Simulation summary

PBEsol gives Bi migration in bulk Cu (remark: the same calculation in r2SCAN missed its lab check) a Bi_Cu–V_Cu pair migration barrier of 0.92 eV.